Computed values

| compound | symmetry | system | method | remark | calculated bandgap [eV] | expt. |
|---|---|---|---|---|---|---|
| In4Bi | P-3m1 | +1.6% uniaxial strain along [1-100], other dimensions held | r²SCAN | - | 0.00 | - |
| zinc-blende CuI | - | at 2 GPa | GW (G0W0@PBE) | - | 2.28 | CuI (sphalerite, F-43m) at ambient pressure: band gap 2.95 eV (298 K, direct) |
| Ge1 Hf1 O8 Pb2 | Imm2, No. 44 | - | DD-r2SCANH | - | 2.22 | - |
| Ba1 Ni2 O7 Sn2 | I4/mmm, No. 139 | - | HISS | not the ground state | 3.69 | - |
| Au | Fm-3m | +3% uniaxial strain along [110], other dimensions held | HSE | - | 0.00 | unstrained Au (Fm-3m): band gap 0 eV (a metal, no gap) |
| CoIrGe2Si2 | R-3m | - | GGA-PBEsol | - | 0.00 | - |
| MoPt2-type VPt2 | Immm, No. 71 | -0.75% biaxial strain in the (010) plane | PBEsol+DMFT | - | 0.00 | - |
| ordered In0.5Ga0.5Y2Sb3 | Cm, No. 8 | - | AM05 | - | 0.00 | - |
| In1 Nb1 O4 | Pnc2, No. 30 | +2.4% biaxial strain in the (001) plane, other dimensions held | GGA-PBEsol | - | 3.02 | - |
| NaLiSnF6 | P312 | - | rSCAN | - | 6.24 | - |
| Ba1 Cu1 Ga2 | R-3m, No. 166 | - | revTPSS | - | 0.00 | - |
| C1 Ca1 O3 | R32, No. 155 | - | DFT-LDA | - | 4.98 | - |